Computed values

Formula & Symmetry & System & Functional & Density of states within about 0.2 eV of the Fermi energy [states/eV per atom] \\
\hline
WV2C & Cmcm & +3% uniaxial strain along [100] & r2SCAN+rVV10 & 0.451 \\